Q: What does DFT-LDA give for TiGeSi(010) [No. 15] (thickness t = 8.3 Å)?
A: The surface energy γ is 1.77 J m-2.

Task: estimate the DFT (PBE) result for MgCdSe2(110) [No. 122] (thickness t = 8.5 Å) (remark: doubtful: it includes the strain energy of another functional's geometry).
Answer: surface energy γ 0.39 J m-2

Task: estimate the DFT (PBE) result for HgLi3(110) [No. 225] (thickness t = 6.9 Å).
Answer: surface energy γ 0.61 J m-2

Q: What does WC give for the (010) surface of In3PAs2 [Imm2] (6.3 Å film) (remark: doubtful: it includes the strain energy of another functional's geometry)?
A: The surface energy γ is 0.56 J m-2.

Q: What does PET-OMAD-S (machine-learned potential) give for eta-AuSn4(001) [No. 68] (thickness t = 13.3 Å)?
A: The surface energy γ is 0.57 J m-2.

Task: estimate the SevenNet-0 (machine-learned potential) result for Fe2CoNi(110) [No. 47] (thickness t = 5.9 Å).
Answer: surface energy γ 1.76 J m-2

Task: estimate the DFT (PBEsol) result for the (100) surface of WRuO4 [Cmmm] (13.5 Å film).
Answer: surface energy γ 1.43 J m-2

Task: estimate the DFT (PBE) result for NiAs-type scandium monotelluride(10-10) [No. 194] (thickness t = 7.0 Å) (remark: doubtful: it includes the strain energy of another functional's geometry).
Answer: surface energy γ 0.51 J m-2

Q: What does MACE-MPA-0 (machine-learned potential) give for CuZnS2(010) [No. 26] (thickness t = 13.0 Å)?
A: The surface energy γ is 0.39 J m-2.

Task: estimate the MACE-MPA-0 (machine-learned potential) result for the (010) surface of HfZr2N3 [Pmmn] (4.6 Å film).
Answer: surface energy γ 1.35 J m-2

Task: estimate the DFT (PBEsol) result for MgCd2SeTe2(010) [No. 8] (thickness t = 9.0 Å).
Answer: surface energy γ 0.31 J m-2

Q: What does DFT-LDA give for LaYSc2O6(010) [No. 8] (thickness t = 3.5 Å) (remark: doubtful: it includes the strain energy of another functional's geometry)?
A: The surface energy γ is 1.27 J m-2.

Task: estimate the DFT (PBEsol) result for AuGa(001) [No. 62] (thickness t = 6.3 Å).
Answer: surface energy γ 0.99 J m-2

Q: What does r2SCAN meta-GGA give for the (100) facet of WP2 (tungsten diphosphide) [No. 36] (thickness t = 9.5 Å) (remark: doubtful: it includes the strain energy of another functional's geometry)?
A: The surface energy γ is 2.59 J m-2.

Q: What does r2SCAN meta-GGA give for Ni2InSb(100) [No. 31] (thickness t = 3.8 Å) (remark: doubtful: it includes the strain energy of another functional's geometry)?
A: The surface energy γ is 0.93 J m-2.

Q: What does PBE+D3(BJ) give for rutile germanium dioxide(100) (thickness t = 13.3 Å) (remark: doubtful: it includes the strain energy of another functional's geometry)?
A: The surface energy γ is 1.16 J m-2.

Q: What does MEAM (force field) give for CoNiAl2(110) [No. 123] (thickness t = 8.0 Å)?
A: The surface energy γ is 1.50 J m-2.

Task: estimate the PET-OMAD-S (machine-learned potential) result for the (001) surface of rutile SnO2 [P42/mnm] (8.1 Å film).
Answer: surface energy γ 2.05 J m-2

Q: What does WC give for the (100) surface of Pt2Si [I4/mmm] (4.0 Å film) (remark: doubtful: it includes the strain energy of another functional's geometry)?
A: The surface energy γ is 1.89 J m-2.

Q: What does DFT (PBEsol) give for LiVF4(110) [No. 88] (thickness t = 5.1 Å)?
A: The surface energy γ is 0.28 J m-2.

Q: What does PBEsol+D3 give for the (111) surface of Cu [Fm-3m] (6.3 Å film) (remark: doubtful: it includes the strain energy of another functional's geometry)?
A: The surface energy γ is 2.57 J m-2.
In experiments on Cu (Fm-3m), the mean surface energy is 1.65 J/m².

Task: estimate the PBEsol+D3(BJ) result for Al5P4As(11-20) [No. 160] (thickness t = 7.9 Å) (remark: doubtful: it includes the strain energy of another functional's geometry).
Answer: surface energy γ 1.18 J m-2

Task: estimate the PET-MAD-S 1.6+D3(BJ) (machine-learned potential) result for the (010) facet of NaBiS2 (sodium bismuth sulfide) [No. 43] (thickness t = 5.8 Å).
Answer: surface energy γ 0.41 J m-2

Task: estimate the DFT (PBEsol) result for CoPtCu5(010) [No. 8] (thickness t = 6.5 Å).
Answer: surface energy γ 2.03 J m-2

Task: estimate the DFT (PBE) result for PtCdAl2(10-10) [No. 164] (thickness t = 3.6 Å) (remark: doubtful: it includes the strain energy of another functional's geometry).
Answer: surface energy γ 0.99 J m-2

Q: What does DFT (PBEsol) give for the (110) surface of PtNiSi2 [Pmc21] (8.8 Å film) (remark: doubtful: it includes the strain energy of another functional's geometry)?
A: The surface energy γ is 1.60 J m-2.

Task: estimate the DFT (PBEsol) result for fcc indium(001) (thickness t = 7.2 Å) (remark: doubtful: it includes the strain energy of another functional's geometry).
Answer: surface energy γ 0.45 J m-2
When In (phase not stated) is measured, the mean surface energy is 0.674 J/m² (high temperature, printed temperature unit doubtful).

Task: estimate the PW91 result for CsRbCl2(10-10) [No. 164] (thickness t = 16.0 Å) (remark: doubtful: it includes the strain energy of another functional's geometry).
Answer: surface energy γ 0.15 J m-2

Q: What does DFT (PBE) give for NiCu2(010) [No. 71] (thickness t = 9.0 Å)?
A: The surface energy γ is 1.74 J m-2.

Q: What does PET-MAD-S 1.6 (machine-learned potential) give for Ni2AgSn(110) [No. 225] (thickness t = 6.5 Å)?
A: The surface energy γ is 1.24 J m-2.

Task: estimate the DFT (PBE) result for the (11-20) surface of Ga2AlAs2Sb [P3m1] (8.4 Å film).
Answer: surface energy γ 0.50 J m-2

Task: estimate the DFT-LDA result for BAlAsBi(11-20) [No. 160] (thickness t = 7.9 Å).
Answer: surface energy γ 0.85 J m-2